| crystal | space group | case | method | remark | acceptor level (0/-) above E_v [eV] | acceptor level (0/-) below E_c [eV] | double acceptor level (-/2-) above E_v [eV] | double acceptor level (-/2-) below E_c [eV] | triple acceptor level (2-/3-) above E_v [eV] | triple acceptor level (2-/3-) below E_c [eV] |
|---|---|---|---|---|---|---|---|---|---|---|
| ordered W0.5Mo0.5S2 | Amm2 | molybdenum vacancy (VMo) | DFT-HSE06 | further charges may be stable | 0.41 | 1.13 | 0.83 | 0.70 | 1.42 | 0.12 |